DFT results

compound	symmetry	method	result
Rb$_{2}$Zn$_{3}$S$_{4}$ (rubidium zinc sulfide)	Ibam	r²SCAN	mean vibrational wavenumber of the Rb sublattice 69 cm-1; mean vibrational wavenumber of the Zn sublattice 144 cm-1; mean vibrational wavenumber of the S sublattice 229 cm-1
Rh-Al compound Rh$_{2}$Al$_{5}$	P6$_{3}$/mmc	r²SCAN	mean vibrational wavenumber of the Rh sublattice 166 cm-1; mean vibrational wavenumber of the Al sublattice 269 cm-1
BiGeTe$_{3}$	C2/m	r²SCAN+rVV10	mean vibrational wavenumber of the Bi sublattice 67 cm-1; mean vibrational wavenumber of the Ge sublattice 99 cm-1; mean vibrational wavenumber of the Te sublattice 89 cm-1
Magnéli phase V$_{5}$O$_{9}$	P$\bar{1}$	r²SCAN+U	average phonon frequency 377 cm-1; Θ$_{D}$ from the first moment of the phonon DOS 724 K; largest gap in the phonon spectrum 18 cm-1; E$_{ZPE}$ 70.2 meV per atom; constant-volume specific heat (Cv, 298 K) 0.659 kJ/(kg K)
CaO2	C2/c	r²SCAN	mean vibrational wavenumber of the Ca sublattice 234 cm-1; mean vibrational wavenumber of the O sublattice 392 cm-1
Y4RuCd	F-43m	r²SCAN	mean vibrational wavenumber of the Y sublattice 116 cm-1; mean vibrational wavenumber of the Ru sublattice 97 cm-1; mean vibrational wavenumber of the Cd sublattice 87 cm-1
ScPtSi (scandium platinum silicide)	Pnma	r²SCAN	mean vibrational wavenumber of the Sc sublattice 200 cm-1; mean vibrational wavenumber of the Pt sublattice 106 cm-1; mean vibrational wavenumber of the Si sublattice 299 cm-1
Gd$_{2}$IrO$_{6}$ (gadolinium iridium oxide)	P2$_{1}$2$_{1}$2$_{1}$	r²SCAN	mean vibrational wavenumber of the Gd sublattice 129 cm-1; mean vibrational wavenumber of the Ir sublattice 202 cm-1; mean vibrational wavenumber of the O sublattice 425 cm-1